Calculated properties

Calculations on LiLuSTe(11-20) surface (space group P3m1, trigonal) (6.1-Å-thick slab) with PET-OMAD-S+D3(BJ) (machine-learned potential) yield a specific surface energy of 0.88 J/m2. Calculations on a slab model of the (100) surface of CaCuAl (thickness t ≈ 14 Å (ordered-cell indices), Zn substitution at the outermost Cu sites) with DFT (PBEsol) yield a DOS near EF (about ±0.2 eV) of 0.571 states/eV per atom.